Calculated properties

Within DFT-HSE06, HfNi7 (P-6m2) (remark: doubtful: the cell isn't fully relaxed) is found to have a V/N of 12.3 Å³/atom.
WMoSSe3 (P2_1/m) (at 1.5 GPa) was studied in rev-vdW-DF2, where its reciprocal of the direction-averaged inverse hole effective mass equals 0.872 m_e.